Calculated properties

(101)-oriented α-cristobalite SiO2 with 2.4 O–TMS and 2.4 OH surface groups per 100 Å², band of the Si-O stretch of OH bonded to Si (mixed with the motion of the slab's own bonds; 2 modes per cell) at the reacting site before the step O-H* + HfCl4 → O-HfCl3* + HCl, A_cell = 1.6 nm² by r2SCAN+rVV10 (remark: not checked against measurements; one of several forms of this termination) → absolute IR intensity A per cell (E-field perpendicular to the surface) 33 km/mol
clean Si0.5Ge0.5(001)-2×1, band of the scissor of SiH2 bonded to C and Si (one mode per cell) at the reacting site after the step SiH3CH3(g) → SiH2CH3* + H* (at the two atoms of one dimer (bare Si and bare Si)), 2.5 nm² cell by rev-vdW-DF2 (remark: not checked against measurements; the product may have lower forms) → absolute IR intensity A per cell (E-field perpendicular to the surface) 2.0 km/mol
clean Ru(0001) surface, band of the C-H stretch of CH bonded to two C and two Ru (2 modes per cell) at the reacting site after the step RuCp2 → C10H9Ru* + H* (RuCp2 dissociates at a C-H bond of a ring), A_cell = 1.0 nm² by PBEsol (remark: not checked against measurements; the product may have lower forms) → absolute IR intensity A per cell (E-field perpendicular to the surface) 0.3 km/mol
clean Rh(111) surface, band of the symmetric Rh-O stretch of OH bonded to three Rh (one mode per cell) at the reacting site after the step H2O → OH* + H* (H2O dissociates at a bond to H), A_cell = 1.0 nm² by r2SCAN+rVV10 (remark: not checked against measurements; the product may have lower forms) → absolute IR intensity A per cell (E-field perpendicular to the surface) 2.2 km/mol
otherwise hydrogen-terminated Si(110) surface, band of the bend of H bonded to two Si (one mode per cell) at the reacting site after the step SiH3* → SiH* + H2(g) (at two bonded surface atoms (Ge-SiH3 and Ge-H)), A_cell = 1.3 nm² by rev-vdW-DF2 (remark: not checked against measurements; the product may have lower forms) → absolute IR intensity A per cell (E-field perpendicular to the surface) 1.9 km/mol
clean Ir(111) surface, band of the Ir-Si stretch of Si bonded to three C and Ir (mixed with the skeletal bend at Si bonded to three C and Ir; one mode per cell) at the reacting site after the step SiHMe3 → SiMe3* + H*, A_cell = 1.0 nm² by rev-vdW-DF2 (remark: not checked against measurements; the product may have lower forms) → absolute IR intensity A per cell (E-field perpendicular to the surface) 13 km/mol
β-Si3N4(0001) covered with NH2 (6.0 nm⁻²) and NH (6.0 nm⁻²), band of the symmetric Si-Cl stretch of Cl bonded to Si (mixed with the skeletal bend at Si bonded to C, two Cl and N; one mode per cell) at the reacting site after the step N-H* + Si(nPr)Cl3 → N-Si(nPr)Cl2* + HCl, A_cell = 1.5 nm² by r2SCAN+rVV10 (remark: not checked against measurements; the product may have lower forms; less sure, as it couples to atoms that were held) → absolute IR intensity A per cell (E-field perpendicular to the surface) 12 km/mol
clean W(110) surface, band of the wag of CH2 bonded to C and Ru (2 modes per cell) at the reacting site after the step Ru(dmbd)(CO)3 → Ru(dmbd)(CO)2* + CO* (dmbd = 2,3-dimethylbutadiene), A_cell = 1.1 nm² by rev-vdW-DF2 (remark: not checked against measurements; the product may have lower forms) → absolute IR intensity A per cell (E-field perpendicular to the surface) 0.1 km/mol
zinc-blende ZnS(110), with one H2S for each top Zn, a third of them split into SH and H, band of the bend of SH bonded to Si and Zn (mixed with the rock of CH3 bonded to Si; the higher in wavenumber of 2 such; one mode per cell) at the reacting site after the step S-H* + SiMe3(NMe2) → S-SiMe3* + HNMe2, 1.2 nm² cell by rev-vdW-DF2 (remark: not checked against measurements; the product may have lower forms) → absolute IR intensity A per cell (E-field perpendicular to the surface) 1.0 km/mol
amorphous InGaZnO4 with a surface OH density of 6.9 nm⁻², band of the O-H stretch of OH bonded to Ga (one mode per cell) at the reacting site after the step O-HfCl3* + H2O → O-HfCl2(OH)* + HCl (earlier: HfCl4 binds at O-H and loses Cl as HCl), A_cell = 1.2 nm² by PBEsol (remark: not checked against measurements; one small patch, and a learned potential made the glass; other bonds also changed, which the equation doesn't show; the product may have lower forms; rough, from few k-points) → integrated IR absorption intensity per cell, summed over both in-plane polarisations 31 km/mol
dimerized Ge(100)-(2×1) slab with one Ge–OH and one Ge–H bond per dimer (all Ge–OH on the same side of the row), band of the rock of CH3 bonded to N (mixed with the antisymmetric N-C stretch of CH3 bonded to N; the 3rd highest in wavenumber of 3 such; 6 modes per cell) at the reacting site after the step O-H* + Hf(NMe2)4 → O-Hf(NMe2)3* + HNMe2, A_cell = 1.3 nm² by PBEsol (remark: not checked against measurements; another conformer than in r2SCAN+rVV10; the product may have lower forms; rough, from few k-points) → integrated IR absorption intensity per cell, summed over both in-plane polarisations 15 km/mol
clean Mo(110) surface, band of the symmetric C-H stretch of CH3 bonded to three Mo (one mode per cell) at the reacting site after the step GaMe3 → GaMe2* + Me*, A_cell = 1.1 nm² by PBEsol (remark: not checked against measurements; the product may have lower forms) → absolute IR intensity A per cell (E-field perpendicular to the surface) 0.6 km/mol
hydroxylated α-Al2O3(0001) surface with 15.3 bridging OH groups per nm², band of the bend of OH bonded to two Al (the 4th highest in wavenumber of 4 such; one mode per cell) at the reacting site before the step Ru(chd)(CO)3 → Ru(chd)(CO)2* + CO (chd = 1,3-cyclohexadiene), A_cell = 1.4 nm² by PBEsol (remark: not checked against measurements; less sure, as it couples to atoms that were held) → absolute IR intensity A per cell (E-field perpendicular to the surface) 7.3 km/mol
GaAs(110), with one OH on each top Ga and one H on each top As, band of the O-H stretch of OH bonded to Ga (the higher in wavenumber of 2 such; one mode per cell) at the reacting site after the step O-H* + SiMe3(NMe2) → O-SiMe3* + HNMe2, 1.4 nm² cell by rev-vdW-DF2 (remark: not checked against measurements; the product may have lower forms) → absolute IR intensity A per cell (E-field perpendicular to the surface) 8.3 km/mol
clean Cu(111) surface, band of the bend of CH bonded to two C and Cu (the 5th highest in wavenumber of 8 such; one mode per cell) at the reacting site after the step RuCp2 → Ru(C5H5)* + C5H5*, A_cell = 0.9 nm² by rev-vdW-DF2 (remark: not checked against measurements; the product may have lower forms) → absolute IR intensity A per cell (E-field perpendicular to the surface) 0.0 km/mol
H/4H-SiC(0001) (1 ML, Si on-top sites), band of the symmetric N-C stretch of CH3 bonded to N (mixed with the rock of CH3 bonded to N; 3 modes per cell) at the reacting site after the step Si-H* + Hf(NMe2)4 → Si-Hf(NMe2)3* + HNMe2, A_cell = 1.0 nm² by rev-vdW-DF2 (remark: not checked against measurements; the product may have lower forms) → absolute IR intensity A per cell (E-field perpendicular to the surface) 12 km/mol